Crystal & Space group & System & Theory & Remark & Result \\
\hline
β-Si$_{3}$N$_{4}$ & - & carbon–titanium complex (C$_{Si}$–Ti$_{Si}$), charge +1, spin 1/2, about C1 symmetry, nucleus: Ti with 4 N at 1.85 to 1.97 Å, part of the defect, 3.33 Å from the atom with the most spin & PBEsol on HSE06 geometries & transition-metal guests' couplings missed their lab check & isotropic HFCC of titanium-47 0.74 MHz; ⁴⁷Ti anisotropic hyperfine coupling b (A∥ = a + 2b) 0.22 MHz \\
Zn$_{2}$SnO$_{4}$ (P$_{4122}$) with Ti at 3.1×10²¹ cm⁻³ on 12.5% of Zn sites & - & periodic array of neutral dopants, site beside 6 O, at the undoped r2SCAN lattice, no spin-orbit coupling & LAK on r2SCAN geometries & not checked against measurements; dopant states pin the Fermi level, so the carrier count is an estimate & magnetic moment per impurity atom 1.11 μB; local spin moment m_Ti 0.94 μB; moment carried by the atoms neighbouring titanium -0.02 μB \\
tetragonal SrTiO3 & I4/mcm & W on Ti's site, charge +1, spin 1/2, about C1 symmetry, nucleus: W with 6 O at 1.88 to 1.97 Å, part of the defect and with the most spin & HSE06 & transition-metal guests' couplings missed their lab check; some of the distortion may be the host's own; the orbital term is left out, and may be large; the isotropic part lacks core polarization; in a test radical the isotropic part was over 25% off the all-electron value & b(¹⁸³W) (hyperfine tensor with A∥ = a + 2b) -21.2 MHz \\
amorphous indium gallium oxide with an atomic In:Ga ratio of 2:1 & - & O atom (of a hydroxyl; neighbours In at 2.22 Å (which has 6 O), In at 2.24 Å (5 O), In at 2.41 Å (4 O); H at 0.989 Å; 0.99 Å from the defect) at interstitial H (charge -1; as a hydroxyl; nearest metals Ga at 2.4 Å, In at 2.5 Å, In at 2.6 Å, In at 2.6 Å and In at 2.9 Å) & r2SCAN ΔSCF & a learned potential made the glass; it may ionize in a larger cell; metals trap two of the electrons, and in HSE06 such forms are almost never as stable as charge +1; without the cell's charged background, about 0.2 eV higher per unit of positive charge & O 1s binding energy relative to the average for oxygen in the defect-free film 1.06 eV \\
polar orthorhombic (Pca21) HfO$_{2}$ with Er on 6.25% of the cation sites and compensating vacancies on 1.56% of the O sites & - & (111) film at -2% biaxial strain, one quasi-random Hf30Er2O63 cell, uniform polarization reversal with oxygen crossing the cation planes, through Pbcm & HSE06 on r2SCAN+rVV10 geometries & 4f levels left out & calculated band-gap energy (at the transition state) 4.74 eV \\
the reaction SiHCl3* → SiHCl2* + Cl* on Ru/Si-terminated CsCl-type RuSi(110) precovered with 7.2 Cl per nm² & - & 0.97 nm² cell & optB88-vdW//rev-vdW-DF2 & the same calculation in rev-vdW-DF2 missed its lab check on clean surfaces' barriers; the surface itself rearranges; the layer rearranges into a higher form than its reference, and a lower one may exist; DFT didn't follow the whole path & barrier height from the adsorbed reactant to the transition state 1.70 eV; transition-state level on the energy profile, with the gas-phase reactant as zero 1.18 eV \\
clean Ru(0001) & - & one impact of a neutral 50 eV Ar atom, incident along the normal, on a line that passes 1.49 Å from Ru at the top and 1.54 Å from Ru at the top, slab at 0 K, at the moment of the greatest force on the projectile & r2SCAN+rVV10 on r2SCAN geometries & not checked against measurements; one trajectory, not a mean & potential energy V (zero for the slab at rest with the projectile far away) 20.99 eV \\
Hf-doped InAs (F-43m, 5.6×10²⁰ cm⁻³, 3.12% of In sites substituted) & - & periodic array of neutral dopants, at the undoped r2SCAN+rVV10 lattice & r²SCAN & not checked against measurements; dopant states pin the Fermi level, so the carrier count is an estimate & SOC-induced change in E$_{F}$ − E$_{CBM}$ (undoped host, rigid-band approximation, same electron concentration) -0.001 eV \\
zinc-blende GaAs & F-43m & O on As's site next to a vacancy of As, net spin 0 μB at charge 0 and 1 μB at charge -1 & r²SCAN & one charge is never the lowest (negative U); the same atoms are lower as another defect & mass-weighted lattice relaxation ΔQ between the 0 and -1 charge states 4.11 amu^½ Å; maximum atomic displacement between charge states 0 and -1 0.41 Å \\
(101)-oriented alpha-cristobalite SiO$_{2}$ with 4.9 Q3 Si-OH surface sites per nm² & - & band of the Mo-O stretch of OH bonded to Mo (one mode per cell) at the reacting site before the step O-MoCl3(OH)* + H2O → O-MoCl2(OH)2* + HCl (earlier: MoCl5 binds at O-H and loses Cl as HCl, then H2O replaces the grafted group's Cl with OH, releasing HCl), 1.6 nm² cell & r2SCAN+rVV10 & such values missed their lab check in r2SCAN+rVV10; less sure, as it couples to atoms that were held & ω$_{harm}$ 728 cm-1; ω$_{harm}$ (D in place of H) 713 cm-1 \\
beta-Ga$_{2}$O$_{3}$ & C2/m, monoclinic & silicon–zinc complex (Si$_{Ga}$–Zn$_{Ga}$), charge 0, on the Ga site with 4 O at 1.84 to 1.87 Å, atom: Si with 4 O at 1.62 to 1.67 Å, part of the defect & HSE06 ΔSCF on r2SCAN geometries & such values missed their lab check; the frozen core may make Si's shifts 10 to 20% too large & ΔE$_{B}$(Si 2p) relative to Si_Ga (q = +1) -0.53 eV \\
amorphous In-Ga oxide (In:Ga = 1:2) & - & O atom (bonded to 3 In and 1 Ga; 2.53 Å from the defect) at an O vacancy holding one H (charge +1; as H on metal; the missing O was bonded to 1 In and 2 Ga; nearest metals Ga at 1.7 Å, In at 2.2 Å, Ga at 2.4 Å, In at 3.2 Å and Ga at 3.6 Å) & LAK on r2SCAN geometries & such values missed their lab check; a learned potential made the glass & ¹⁷O quadrupolar coupling constant C_Q 3.82 MHz \\
gaseous Ti(GeH3)(NMe2)3 & - & name: tris(dimethylamido)(germyl)titanium & G0W0@ωB97X-D3(BJ)//ωB97X-D3(BJ) & not checked against measurements & BE of occupied level 7 (levels counted from the highest, degeneracies grouped) 14.0 eV; BE of occupied level 8 (levels counted from the highest, degeneracies grouped) 15.1 eV; BE of occupied level 9 (levels counted from the highest, degeneracies grouped) 15.4 eV; BE of occupied level 10 (levels counted from the highest, degeneracies grouped) 15.7 eV; BE of occupied level 11 (levels counted from the highest, degeneracies grouped) 16.1 eV; BE of occupied level 12 (levels counted from the highest, degeneracies grouped) 16.8 eV \\
clean Mo(110) & - & gain peak (mostly the symmetric C-H stretch of CH2 bonded to C and Ru) in the infrared difference spectrum (after less before, reacting groups only, field normal to the surface, 20 cm-1 line width) of the step Ru(dmbd)(CO)3 → Ru(dmbd)(CO)2* + CO* (dmbd = 2,3-dimethylbutadiene), 1.1 nm² cell & r2SCAN+rVV10 & not checked against measurements; the product may have lower forms & gain in integrated IR intensity per cell, taken as that of one line of matching height 4.9 km/mol \\
bare Ni(111) & - & surface Ni atom (bonded to 9 Ni, and to Ti of the adsorbate; level with the adsorbate-free surface's top heavy atom; one of 2 alike) beside the adsorbed product of the step Ti(NMe2)4 → Ti(NMe2)3* + NMe2*, coverage 1.20 per nm² & PBEsol ΔSCF on r2SCAN+rVV10 geometries & its lab check passed, but had no case like this; the product may have lower forms; about the mean of a spin-split line & Ni 2p3/2 binding energy shift relative to the substrate peak -0.28 eV \\
hydroxylated wurtzite ZnO(0001), with 5.6 bridging OH per nm² & - & surface Zn atom (bonded to 4 O; 1.3 Å below the adsorbate-free surface's top heavy atom; one of 2 alike) beside intact adsorbed NH3, coverage 0.92 per nm² & HSE06 ΔSCF on r2SCAN+rVV10 geometries & the slab has an unscreened polarization field; the slab's own field lowers the top's lines by roughly 0.2 eV against the substrate's; its calibration, in a metal, may not carry over; a bond of the surface opens & Zn 2p3/2 core ionization energy (relative to the vacuum level of the surface with no adsorbate, calibrated using one experimental peak) 1024.53 eV \\
splitting of SiH$_{2}$(CH$_{3}$)$_{2}$* into co-products SiH$_{2}$CH$_{3}$* and CH$_{3}$* on the (111) face of platinum & - & - & optB88-vdW//rev-vdW-DF2 & the same calculation in rev-vdW-DF2 missed its lab check; the path may rise further; it probably has a faster way to split; only an estimate, as no saddle converged; a reactant or product has no intact minimum; further bonds break past the saddle & transition-state level on the energy profile, with the gas-phase reactant as zero -0.20 eV \\
Ga7AlAs8 & F-43m & interstitial Ag, an ordered alloy, with the pure elements as reservoirs & r2SCAN with HSE06 band edges & a lower state may be missing; not checked against measurements & ΔH$_{f}$ (E$_{F}$ = E$_{VBM}$ + E$_{g}$/2) 2.11 eV; equilibrium charge state for a mid-gap Fermi level 1 e \\
oxygen vacancy in amorphous In$_{2}$O$_{3}$ & - & 180-atom sample no. 2, Fermi level at the conduction band minimum, against ½O2 & HSE06 & a learned potential made the glass; not checked against measurements & defect formation energy at the lowest-energy site, q = +2 0.67 eV \\
Si(110) with a single hydrogen atom chemisorbed on each first-layer silicon atom & - & etch step (*Si)(*SiH)2Si(OH) + HF(g) → (*SiH)2SiF(OH) + *SiH (HF breaking the Si-Si back bond), 1.25 nm² cell & rev-vdW-DF2//r2SCAN+rVV10 & r2SCAN+rVV10 missed its lab check on barriers & barrier height ΔE‡ above the adsorbed pre-reaction complex 1.91 eV; transition-state energy minus the sum of the isolated reactant energies 1.47 eV; back-reaction barrier 2.32 eV \\
HfO$_{2}$ & Pca2$_{1}$, orthorhombic & hafnium-site aluminum, net spin 2 μB at charge +1 and 1 μB at charge 0 & HISS & the same atoms are lower as another defect & mass-weighted lattice relaxation ΔQ between the +1 and 0 charge states 3.28 amu^½ Å; maximum atomic displacement between charge states +1 and 0 0.17 Å \\
InP & F$\bar{4}$3m, cubic & P vacancy at the In core of the 60° perfect dislocation, Burgers vector 1/2⟨110⟩, line along ⟨110⟩, glide plane (111), core structure: glide set, with a 5/7 ring and a single period, one defect per 16.7 Å of line & r²SCAN & not checked against measurements; includes the potential of a charged line, which depends on the cell & core-site defect level (+1/-1) above bulk E$_{v}$ 0.43 eV \\
p(2×2)-O/Ir(111) (0.25 ML, fcc hollow) & - & N atom (bonded to H, and to 3 Ir of the surface) of intact adsorbed NH, coverage 0.98 per nm² & RPBE ΔSCF on r2SCAN+rVV10 geometries & not checked against measurements & N 1s BE shift from N with 3 bonded H neighbors in NH$_{3}$ vapor (WF of the adsorbate-free surface added) -1.91 eV \\
second transition state for Hf–O bond breaking in HfO$_{2}$ wet etching by aqueous F⁻ (cluster model Hf(OH)$_{3}$-OHf(OH)$_{3}$) & - & 2 further explicit waters, etchant at 1 mol/L, a path on which the metal first binds the new group; at this point: H transfer & B3LYP-D4/C-PCM & - & hafnium–oxygen separation along the bond to the leaving group 2.237 Å; imaginary-mode frequency ν$_{i}$ (magnitude) 1208 cm-1 \\